isolated system of one neutral iron atom and one neutral krypton atom, lowest state identified, spin-unrestricted SCF
functional: scalar-relativistic r2SCAN
expectation value of S² at a separation of 2 Å: 6.02
expectation value of S² at a separation of 2.2 Å: 6.02
expectation value of S² at a separation of 2.4 Å: 6.02
expectation value of S² at a separation of 2.6 Å: 6.02
expectation value of S² at a separation of 2.8 Å: 6.02
expectation value of S² at a separation of 3 Å: 6.02

gaseous As(tBu), name: (tert-butyl)arsenic
functional: ωB97M-V//ωB97X-D3(BJ)
As 4p contribution to the orbital from which the electron is removed in vertical ionisation: 95 %
r$_{rms}$ of the orbital vacated on vertical ionisation: 1.6 angstrom

interstitial Mo in organosilicate glass (SiCOH) with a methyl-to-Si ratio of 1, mean over the most stable site of each cell
functional: r2SCAN+rVV10 on r2SCAN geometries
remark: not checked against measurements; the glass is a bond-switching model
trap level E$_{t}$ − E$_{v}$ (+2/+1): 1.63 eV
trap level E$_{t}$ − E$_{v}$ (+1/0): 3.05 eV

the reaction SiF3N(CH3)2* → SiF2N(CH3)2* + F* on Si-terminated C49-TiSi2(021) (axes a < c < b)
functional: harmonic transition-state theory on optB88-vdW//rev-vdW-DF2
remark: the same calculation in rev-vdW-DF2 missed its lab check on barriers; DFT didn't follow the whole path
log10 of the forward rate constant in s⁻¹ at 200 °C: 4.8
log10 of the forward rate constant in s⁻¹ at 300 °C: 5.8
log10 of the forward rate constant in s⁻¹ at 400 °C: 6.6
lg(k$_{rev}$/s⁻¹) at 300 °C, site-normalised, unit coverages: 5.0
log10 of the fraction of gas-phase collisions with the surface that lead to reaction at 300 °C: -6.2

Be_B defect in a freestanding h-BN monolayer
functional: r2SCAN+rVV10
remark: depends on the cell's size; a lower bound, as the guest's own compounds aren't counted; not checked against measurements
zero-charge defect formation energy, boron-rich growth conditions, bulk hcp Be as reference phase: 3.53 eV
zero-charge defect formation energy, nitrogen-rich growth conditions, bulk hcp Be as reference phase: 0.84 eV

amorphous In-Ga-Zn-O (In:Ga:Zn = 3:2:1), In atom (bonded to 5 O; 2.84 Å from the defect) at an O vacancy (charge +2; the missing O was bonded to 2 In, 1 Ga and 1 Zn; nearest metals Zn at 2.5 Å, In at 2.8 Å, Ga at 2.8 Å, In at 3.3 Å and In at 3.5 Å)
functional: HSE06 on r2SCAN geometries
remark: such values missed their lab check, which had only other elements; a learned potential made the glass; includes a lasting rearrangement of the glass
C_Q(¹¹⁵In): -424 MHz

titanium mononitride (TiN) (space group Fm$\bar{3}$m), pulled along [111] under a steady isostatic pressure of 4 GPa, otherwise free to deform, stress and strain zeroed after pressurization
functional: RPBE
true stress σ at a tensile strain of 15%: 55.4 GPa

amorphous HfO$_{2}$ surface with OH at an areal density of 6.7 nm⁻², As atom (bonded to 3 H, and to Hf of the surface) of intact adsorbed AsH3, surface coverage 0.84 nm⁻²
functional: r2SCAN ΔSCF on r2SCAN+rVV10 geometries
remark: its lab check passed, but had no case like this; one small patch, and a learned potential made the glass; its calibration, in a metal, may not carry over
As 3d5/2 XPS binding energy referred to the vacuum level of the surface before adsorption and calibrated to a single measured peak: 47.78 eV

8-formula-unit CaTiO$_{3}$ perovskite supercell with 1 Sn substituted for Ti, stress-free, space group P1, pseudocubic axes a ≤ b ≤ c, single domain at 0 K and fixed strain
functional: PBEsol
remark: the same calculation in r2SCAN+rVV10 missed its lab check; functionals disagree on how polar it is; the cell is polar, so this may be a frozen ferroelectric's response; r2SCAN+rVV10 overestimates undoped CaTiO3's permittivity
Tr(ε$_{static}$)/3: 159
static relative permittivity along the a axis: 191
static κ along the b axis: 147
static permittivity parallel to the c axis: 139

gas-phase dissociative ionization e⁻ + WF5(SMe) → WF4(SMe) + F⁺ + 2 e⁻
functional: ωB97M-V//ωB97X-D3(BJ)
remark: not checked against measurements
thermodynamic energy threshold E$_{thr}$ at 0 K: 21.46 eV

Cu2O(100) with 5.6 bridging OH per nm² (a model of copper's native oxide), carrying the product of O-H* + Ru(PhEt)(Et-chd) → O-Ru(PhEt)(Et-chd·H)*, H2 adsorbed, 1.43 nm² cell
functional: HSE06-D3(BJ)//r2SCAN+rVV10
remark: not checked against measurements
adsorption energy of the intact molecule, negative when bound: -0.13 eV

thermal ALD of NiSi on Ni/Si-terminated NiSi(111) from Ni(Me-amd)2, then SiH2I2, doses: 10 Pa for 2 s then 100 Pa for 10 s, with 5 s purges, Me-amd: N,N'-dimethylacetamidinate
functional: a mean-field microkinetic model on RPBE//rev-vdW-DF2 (worse than guessing on published processes)
remark: this model missed its lab check; growth from the precursor alone may be false; the precursor already loosens a ligand as it lands; the model has no sink for the precursor's carbon, so any that stays limits growth; some by-products' volatility is assumed; no growth of NiSi, with solid Si3N4 favoured; that may be false, as this functional puts deposition too far uphill
net Ni gain per ALD cycle at a substrate temperature of 100 °C: 0.00 atoms/nm²
net Si gain per ALD cycle at a substrate temperature of 100 °C: 0.00 atoms/nm²

polar tetragonal (P4mm) BaTiO$_{3}$(001) slab between the (001) faces of two short-circuited vanadium electrodes, 17 cation planes thick, ending in BaO, bcc V strained to fit the film, abrupt single-domain model, polarity named as it started, planes counted from the interface that the polarization points away from
functional: r2SCAN+rVV10
remark: not checked against measurements; the electrode is strained by up to 5.9%; the film lost most of its polarization as it relaxed
N(E$_{F}$) in cation plane 7: 0.010 per eV per cation
N(E$_{F}$) in cation plane 8: 0.94 per eV per cation
N(E$_{F}$) in cation plane 9: 0.014 per eV per cation
N(E$_{F}$) in cation plane 10: 1.2 per eV per cation
N(E$_{F}$) in cation plane 11: 0.015 per eV per cation
N(E$_{F}$) in cation plane 12: 0.98 per eV per cation

amorphous InGaZnO4 of low density (4.75 g/cm³), Zn atom (bonded to 4 O at 1.90 to 2.03 Å), defect-free, quenched sample 3
functional: r2SCAN
remark: such values missed their lab check; a learned potential made the glass
⁶⁷Zn quadrupolar coupling constant C_Q: -24.8 MHz
quadrupole asymmetry parameter η: 0.64

uncovered (0001) face of ruthenium, band of the symmetric C-H stretch of CH3 bonded to O (one mode per cell) at the reacting site before the step OMe* + H* → MeOH (earlier: MeOH dissociates at a bond to H), simulation cell of 1.0 nm²
functional: r2SCAN+rVV10
remark: such values missed their lab check in r2SCAN+rVV10
vibrational frequency in the harmonic approximation: 2998 cm-1
anharmonic wavenumber estimated from a Morse potential: 2867 cm-1
harmonic wavenumber ν̃ of the deuterated analogue (D instead of H): 2143 cm-1

bare (010) face of alpha-phase MoO$_{3}$, ligand transfer O* + CF4 → O-CF3* + F*, which hands F to a top Mo atom (originally bonded to 6 O), cell area 1.29 nm²
functional: transition-state theory on HSE06-D3(BJ)//r2SCAN+rVV10
remark: not checked against measurements; the slab may be too thin
log10(rate/s⁻¹) per free site, from the gas at 1 Torr and 150 °C: -39.7
log10(rate/s⁻¹) per free site, from the gas at 1 Torr and 250 °C: -31.6
log10(rate/s⁻¹) per free site, from the gas at 1 Torr and 350 °C: -26.2

adsorbate-free Si(100) reconstructed p(2×2) with buckled dimers, reaction Ti(NMe2)4 → Ti(NMe2)3* + NMe2* (dissociative adsorption), surface supercell of 1.18 nm²
functional: HSE06-D3(BJ)//r2SCAN+rVV10
remark: not checked against measurements
precursor-state adsorption energy before reaction (negative = bound): -3.56 eV
E$_{rxn}$ (product vs. separated reactants): -4.07 eV
product energy referenced to the separated reactants, at the energetically preferred site found: -4.12 eV

gaseous SiH2Br2, name: dibromosilane
functional: r2SCAN-D4//ωB97X-D3(BJ)
adiabatic ionization energy: 10.16 eV

CHNH2 adsorbed on Hf/N-terminated HfN(100)
functional: rev-vdW-DF2
net charge of the adsorbed species by Bader analysis: -0.86 e
ΔΦ upon adsorption (1 adsorbate per 1.03 nm²): -0.08 eV
harmonic ν$_{max}$ of the adsorbate: 3417 cm-1

ionizing electron–Si(GeH$_{3}$)Cl$_{3}$ collision in the gas phase that yields the SiCl$_{3}$ cation, a neutral GeH$_{3}$ fragment and 2 free electrons
functional: r2SCAN-D4//ωB97X-D3(BJ)
remark: not checked against measurements
thermodynamic energy threshold E$_{thr}$ at 0 K: 10.92 eV

rutile TiO2 (space group P42/mnm), Ir on Ti's site, with the pure elements as reservoirs
functional: HSE06
remark: a hybrid suits this metal reservoir poorly; not checked against measurements
defect formation energy of the -1 charge state for E$_{F}$ at the valence band edge: 9.54 eV

cubic boron arsenide (space group F$\bar{4}$3m), Li$_\text{i}$ center, q = +1, n$_{def}$ = 1 × 10²⁰ cm⁻³, no scattering by free carriers
functional: HSE06 (partly with r2SCAN force constants) + T-matrix and Boltzmann transport
remark: the same calculation in r2SCAN missed its lab check on dopants that give free carriers
lattice contribution to thermal conductivity at 300 K including boundary scattering with L$_{b}$ = 20 nm: 22.1 W/(m·K)
lattice contribution to thermal conductivity at 300 K including boundary scattering with L$_{b}$ = 100 nm: 74.5 W/(m·K)
lattice contribution to thermal conductivity at 300 K including boundary scattering with L$_{b}$ = 1000 nm: 208 W/(m·K)

CH$_{2}$CH* dissociation to CH$_{2}$C* + H* on the RhAl(110) surface exposing both Al and Rh
functional: harmonic transition-state theory on optB88-vdW//rev-vdW-DF2
remark: the same calculation in rev-vdW-DF2 missed its lab check on barriers
log10 of the forward rate constant in s⁻¹ at 200 °C: 8.9
log10 of the forward rate constant in s⁻¹ at 300 °C: 9.7
log10 of the forward rate constant in s⁻¹ at 400 °C: 10.2
lg(k$_{rev}$/s⁻¹) at 300 °C, site-normalised, unit coverages: 9.6

aqueous-phase [Co(C$_{3}$H$_{4}$N$_{2}$)(H$_{2}$O)$_{5}$]3+, octahedral, singlet, ligand bound by 1 ring N, protonated at ring N; ligand, in any protonation state: pyrazole
functional: ωB97M-V/SMD//B3LYP-D4 with no outer waters
HOMO level: -10.280 eV
E(LUMO) (may correspond to a diffuse state): -1.488 eV
continuum solvation free energy ΔG$_{solv}$: -1888.3 kJ/mol
dipole moment (origin at the center of mass): 13.30 D

HZO (HfZrO$_{4}$) (space group Pc), C$_\text{O}$-C$_\text{O}$, polar orthorhombic phase, alternating Hf and Zr (001) layers, charge state -2, one O site coordinated by 2 Hf (2.12–2.24 Å) and 2 Zr (2.15–2.26 Å), the other by 2 Zr (2.03–2.16 Å) and 1 Hf (2.13 Å)
functional: r2SCAN
remark: such values missed their lab check
O 1s binding energy shift from the defect-free crystal in the initial-state approximation, for one atom 2.6 Å from the defect centre (lower value of 2 site types at this distance): -0.65 eV
initial-state chemical shift of the oxygen 1s binding energy, referenced to the perfect lattice, for the atom with the higher value of 2 distinct kinds lying 2.6 Å from the centre of the defect: -0.47 eV
O 1s binding energy shift relative to defect-free bulk in the initial-state approximation (single atom 3.0 Å from the defect centre): -0.31 eV
O 1s binding energy shift relative to defect-free bulk in the initial-state approximation (single atom 3.1 Å from the defect centre): -0.18 eV
initial-state O 1s BE shift vs. the perfect crystal (avg. of 2 atoms, 3.2 Å from defect center): -0.24 eV
O 1s binding energy shift relative to defect-free bulk in the initial-state approximation (single atom 3.3 Å from the defect centre): -0.25 eV

gallium(III) nitride (GaN), B$_\text{Ga}$-F$_\text{N}$, defect charge +2, Cs point symmetry
functional: RPBE at r2SCAN's lattice
average B–N bond length over 3 bonds to the defect B: 1.524 angstrom
average F–Ga bond length over 3 bonds to the defect F: 2.110 angstrom

B4C (space group Cm), H on C's site, on the 2a site with 4 B neighbours at a mean 1.56 Å, with the pure elements as reservoirs
functional: r2SCAN with HSE06 band edges
remark: not checked against measurements
formation energy (E$_{F}$ = E$_{g}$/2): 1.85 eV
stable charge state q at midgap E$_{F}$: -1 e

bulk SiGe (F-43m) in which 0.926% of the germanium sites are occupied by bismuth (impurity density 2.2×10²⁰ cm⁻³), ordered alloy, periodic dopants in charge state q = 0, undoped lattice parameters from r2SCAN, w/o SOC
functional: r2SCAN
remark: the same calculation in HSE06 missed its lab check
m*$_{opt}$ (undoped host, rigid bands, same electron concentration): 0.315 mₑ
unscreened plasma frequency ħω_p (rigid-band model of the undoped host, same electron density): 0.974 eV

amorphous ternary oxide containing indium and zinc in a mole ratio of 1 to 2, O vacancy holding one H (charge 0; as H on metal; the missing O was bonded to 1 In and 3 Zn; nearest metals Zn at 2.0 Å, Zn at 2.2 Å, Zn at 2.3 Å, In at 2.4 Å and Zn at 2.7 Å)
functional: LAK on r2SCAN geometries
remark: not checked against measurements; a learned potential made the glass; it may ionize in a larger cell; this form is never the stable one in HSE06
overall ESR hyperfine broadening from In, Ga and H nuclei (standard deviation σ): 4.9 mT
second-moment width √M$_{2}$ of the full In, Ga and H ESR hyperfine envelope omitting the nucleus with the largest share of M$_{2}$: 4.3 mT
spin participation ratio (as a fraction of a cell of about 160 atoms): 0.050

gaseous (tert-butylimido)tris(dimethylamido)tantalum (Ta(NtBu)(NMe2)3), C atom (bonded to 3 H and N; one of 6 alike), isolated molecule
functional: r2SCAN on r2SCAN+rVV10 geometries
ground-state Bader charge of C: 0.40 e
net Bader charge of the core-ionized carbon atom, core-hole charge included: -0.73 e
spread of initial-state C 1s binding-energy shifts over like sites (maximum minus minimum): 0.33 eV

gas-phase reaction e + MoHF$_{5}$ → MoHF$_{4}$⁺ + F + 2e with rearrangement of the fragment ion
functional: CCSD(T)//ωB97X-D3(BJ)
remark: not checked against measurements; some of this molecule's thresholds have a large triples correction; lacks the spin-orbit correction
thermodynamic energy threshold E$_{thr}$ at 0 K: 12.73 eV

gallium(III) arsenide (GaAs), F$_\text{As}$ center, under the most favourable growth conditions for the dopant, Δμ_F = -3.88 eV and Δμ_As = -0.9 eV relative to the elemental phases
functional: r2SCAN with HSE06 band edges
remark: not checked against measurements
defect formation energy of the +2 charge state for E$_{F}$ at the valence band edge: 1.38 eV
defect formation energy of the +1 charge state for E$_{F}$ at the valence band edge: 2.01 eV
defect formation energy of the 0 charge state for E$_{F}$ at the valence band edge: 2.26 eV
formation energy (E$_{F}$ = E$_{g}$/2): 2.26 eV